Simulation summary

## In<sub>2</sub>V<sub>4</sub>CN (No. 164), P<sub>C</sub> defect, 1 of 4 replaced
PBEsol results
density of states N(E) averaged over approximately E<sub>F</sub> ± 0.4 eV: 0.807 states/eV per atom

## stannite SnCdCu<sub>2</sub>S<sub>4</sub> (No. 121), Pb<sub>Cu</sub> defect, 1 of 8 replaced
r²SCAN+rVV10 results
theoretical widest DOS gap near the Fermi level E<sub>F</sub>: 0.318 eV
theoretical energy gap between occupied and unoccupied states: 0.000 eV
observed: undoped SnCdCu2S4 (tetragonal, I-42m): band gap 1.39 eV

## Cu<sub>2</sub>O (No. 224), Ru<sub>Cu</sub> defect, 1 of 16 replaced
r²SCAN+rVV10 results
total spin moment m<sub>s</sub> of the cell: 3 μB
highest spin moment of any atom: 1.895 μB

## GaY<sub>2</sub>Ge<sub>2</sub> (No. 12)
LDA results
density of states N(E) averaged over approximately E<sub>F</sub> ± 0.4 eV: 0.472 states/eV per atom

## GaNi<sub>4</sub>Fe<sub>3</sub> (No. 139), V<sub>Ga</sub><sup>×</sup> defect, 32-atom supercell, referenced to the pure elements
PBEsol results
formation enthalpy: 2.36 eV

## Hf2SnS5Se, neutral Se-on-S antisite (site 2 of 5) in a sheet, 27-atom cell
r2SCAN results
remark: doubtful
electron affinity χ: 5.44 eV

## InP (No. 136), (001) facet, thickness t = 6.2 Å
WC results
remark: doubtful: it includes the strain energy of another functional's geometry
surface energy: 0.73 J m-2
observed: InP (F-43m): surface energy 0.86 J/m² (single crystal, (110) face, indentation bend fracture)

## trigonal NbLiO<sub>3</sub>, Hf<sub>Li</sub> defect, 1 of 8 replaced
r²SCAN+D3(BJ)-ATM results
theoretical widest DOS gap near the Fermi level E<sub>F</sub>: 3.318 eV
theoretical energy gap between occupied and unoccupied states: 0.000 eV
observed: undoped NbLiO3 (R3c): optical gap 3.79 eV

## BaMgBiH (P4/nmm), (101) surface, 8.4 Å film
HSEsol results
ionization energy: 4.61 eV

## Hf2Zr2CoRuSi4 (Cm)
PBEsol results
density of states N(E) averaged over approximately E<sub>F</sub> ± 0.4 eV: 0.568 states/eV per atom
energy of mixing ΔE<sub>mix</sub> (reference states: HfZrCoSi<sub>2</sub> and HfZrRuSi<sub>2</sub>, both in space group C2/m): 9.485 meV/atom

## Ni<sub>3</sub>CoMn<sub>4</sub> (No. 42)
r2SCAN results
remark: not the ground state; doubtful
theoretical energy band gap: 0.00 eV

## GdAuCu4 (F-43m), neutral Au vacancy, 24-atom cell, from the pure elements
PET-OMat-S (machine-learned potential) results
formation enthalpy: 1.98 eV

## Pb<sub>2</sub>Cl<sub>5</sub>F (No. 107)
r2SCAN results
formation enthalpy: -1.15 eV atom⁻¹

## Sn<sub>9</sub>Y<sub>2</sub>Mg (No. 123)
r²SCAN+D3(BJ)-ATM results
density of states N(E) averaged over approximately E<sub>F</sub> ± 0.4 eV: 0.446 states/eV per atom

## GaAlSe2, Bi substituting for Se (next to 3 Ga) in a sheet, 5.56% Bi
r2SCAN results
remark: doubtful
vacuum work function: 5.16 eV

## RuSrPF (No. 129), (100) facet, thickness t = 6.0 Å
vdW-DF3-opt1 results
vacuum work function: 3.76 eV

## AgCo2GaF8 (Cmmm), Cd substituting for Ag, 1 in 4
r²SCAN+rVV10 results
remark: not the ground state
theoretical widest DOS gap near the Fermi level E<sub>F</sub>: 1.181 eV
theoretical energy gap between occupied and unoccupied states: 0.000 eV

## stannite HgCu<sub>2</sub>GeS<sub>4</sub> (No. 121), Mo<sub>Hg</sub> defect, 1 of 4 replaced
TM results
remark: doubtful: it includes the strain energy of another functional's geometry
energy of substitution: 1.24 eV

## As2Te3, Cl substituting for Te (3-fold site) in a sheet, 8.33% Cl
r2SCAN results
remark: doubtful: the moment doesn't fit the electron count, so bands are partly filled on this k-mesh
total spin moment m<sub>s</sub> of the cell: 0.778 μB
highest spin moment of any atom: 0.083 μB

## AlNi<sub>3</sub>YB (No. 191), V<sub>Y</sub><sup>×</sup> defect (next to 6 Al, 12 Ni and 2 Y), 36-atom supercell, referenced to the pure elements
PBEsol results
formation enthalpy: 1.56 eV

## In<sub>2</sub>IrO<sub>6</sub> (No. 136), (001) facet, thickness t = 9.8 Å
HSE06 results
theoretical energy band gap: 1.21 eV

## Mo<sub>2</sub>S<sub>2</sub>SeTe, P<sub>S</sub> defect (site 1 of 2) in a sheet, 1 of 12 replaced
LDA results
remark: doubtful
vacuum work function: 5.21 eV

## InLa<sub>4</sub>Cl<sub>5</sub> (No. 12), V<sub>La</sub><sup>×</sup> defect (next to 4 Cl and 2 In), 30-atom supercell, referenced to the pure elements
r2SCAN results
formation enthalpy: 1.26 eV

## Mo<sub>3</sub>VNb (No. 63), (001) facet, thickness t = 4.4 Å
r²SCAN+D3(BJ)-ATM results
surface energy: 3.08 J m-2

## VHf<sub>2</sub>C<sub>3</sub> (No. 139), (110) facet, thickness t = 9.0 Å
HSE06 results
theoretical energy band gap: 0.00 eV

## InTi<sub>3</sub>N (No. 12), Pb<sub>In</sub> defect, 1 of 6 replaced
LDA results
remark: doubtful: it includes the strain energy of another functional's geometry
energy of substitution: 0.24 eV

## Zn<sub>2</sub>HgCdSe<sub>4</sub> (No. 25), V<sub>Cd</sub><sup>×</sup> defect, 32-atom supercell, referenced to the pure elements
LDA results
remark: doubtful: it includes the strain energy of another functional's geometry
formation enthalpy: 3.19 eV

## RhFe<sub>5</sub>, (100) thin film, around 13 Å in thickness
PBEsol+DMFT results
highest long-lived on-site d-electron moment in the paramagnetic (PM) phase: 2.713 μB
maximum instantaneous local moment of a d shell: 2.889 μB

## Ni3Al (P63/mmc), (10-10) surface, 8.7 Å film
PBEsol results
density of states N(E) averaged over approximately E<sub>F</sub> ± 0.2 eV: 1.047 states/eV per atom
spin polarization near E<sub>F</sub>: -31.11 %
highest spin moment of any atom: 0.255 μB

## GaPd (No. 198), (001) facet, thickness t = 12.2 Å
PBEsol results
density of states N(E) averaged over approximately E<sub>F</sub> ± 0.2 eV: 0.284 states/eV per atom

## AuCuAg<sub>7</sub> (No. 8)
HISS results
average volume per atom: 17.1 Å3/atom

## Pd<sub>2</sub>Ca<sub>5</sub>Ge (No. 69), V<sub>Pd</sub><sup>×</sup> defect (site 2 of 2), 32-atom host supercell
r2SCAN results
mean radial displacement of the defect's first coordination shell (positive outward): 0.027 angstrom
max. displacement of host atoms: 0.134 angstrom